First-principles data

- monoclinic hafnium zirconium titanium nitride Hf2ZrTiN4 (010) surface (C2/m, No. 12), 7.9 Å thick layer: r²SCAN average nearest-neighbor distance ⟨dNN⟩ 2.106 Å, film thickness measured between the outermost atomic centers 6.585 Å, smallest interatomic separation 1.992 Å